Computed values

Crystal, System, Method, Remark, Result
(111) surface of silicon with every outermost atom terminated by a single fluorine atom, "etch step (*Si)3SiF + H2O(g) → (*Si)3Si(OH) + HF(g) (H2O replacing F), 1.15 nm² supercell", transition-state theory on HSE06-D3(BJ)//r²SCAN+rVV10 with a CCSD(T) cluster correction, r2SCAN+rVV10 missed its lab check on barriers, log10 of the forward rate per vacant site (s⁻¹) from the gas at a reactant partial pressure of 1 Torr and 25 °C -13.4; log10 of the forward rate per vacant site (s⁻¹) from the gas at a reactant partial pressure of 1 Torr and 250 °C -6.8; log10 of the forward rate per vacant site (s⁻¹) from the gas at a reactant partial pressure of 1 Torr and 600 °C -3.1; log base 10 of the per-second reaction rate constant of the adsorbed species at 25 °C -6.0
"silanol-terminated SiO₂(101) in the α-cristobalite structure, αOH = 4.9 OH/nm² (single silanols only)", "reaction O-SiPh(OMe)2* + H2O → O-Si(OH)(OMe)2* + C6H6 (co-reactant's ligand exchange; following O-H* + SiPh(OMe)3 → O-SiPh(OMe)2* + MeOH; the grafted Si is bonded to one O of the surface), surface cell area 1.63 nm²", transition-state theory on HSE06-D3(BJ)//r²SCAN+rVV10, r2SCAN+rVV10 missed its lab check on barriers, "log10 of the rate in s⁻¹ per unoccupied site for gas-phase reactant at 1 Torr crossing the barrier at 100 °C -18.7; log10 of the rate in s⁻¹ per unoccupied site for gas-phase reactant at 1 Torr crossing the barrier at 200 °C -14.5; log10 of the rate in s⁻¹ per unoccupied site for gas-phase reactant at 1 Torr crossing the barrier at 300 °C -11.6; log10 of the rate in s⁻¹ per unoccupied site for gas-phase reactant at 1 Torr crossing the barrier at 400 °C -9.6; log10[k(100 °C)/s⁻¹], starting from the adsorbed state -16.5; log10[k(200 °C)/s⁻¹], starting from the adsorbed state -10.3"